DFT results

GaSiGe₂C₃N (Pm) by DFT-HSE06 -> heat of formation 0.0 eV atom⁻¹
Sn₂TeSeO₁₀ (C2) by DFT-HSE06 -> heat of formation -1.0 eV atom⁻¹
In₂Pd₄SnSbBi₂ (Cm) by optB88-vdW -> heat of formation -0.3 eV atom⁻¹
cadmium silver indium sulfide (Cd₂AgInS₄) (Cm) by PET-MAD-S 1.6 (machine-learned potential) -> heat of formation -0.7 eV atom⁻¹
titanium telluride (Ti₂Te₃) (C2/m) by DFT-r2SCAN -> heat of formation -0.8 eV atom⁻¹
BaSrMg12Zn8 (P-6m2) by BEEF-vdW -> heat of formation -0.1 eV atom⁻¹
titanium molybdenum tantalum sulfide (TiMo₂TaS₈) (P-6m2) by DFT (LDA) (remark: doubtful: it includes the strain energy of another functional's geometry) -> heat of formation -1.2 eV atom⁻¹
vacancy-ordered double perovskite Rb2ZrCl6 (Fm-3m) by DFT (LDA) (remark: doubtful: it includes the strain energy of another functional's geometry) -> heat of formation -2.1 eV atom⁻¹
manganese carbide (Mn₃C) (Pnma) by MACE-MPA-0 (machine-learned potential) -> heat of formation -0.2 eV atom⁻¹; vs lab value: formation enthalpy -3.6 kcal/mol (298 K)
titanium copper oxide (Ti₄Cu₂O) (Fd-3m) by DFT-HSE06 -> heat of formation -0.9 eV atom⁻¹
Rh4CuAl5 (P4/mmm) by SevenNet-0 (machine-learned potential) -> heat of formation -0.9 eV atom⁻¹
Cu-Al compound Cu₃Al₄ (R-3m) by PET-OMat-S (machine-learned potential) -> heat of formation -0.1 eV atom⁻¹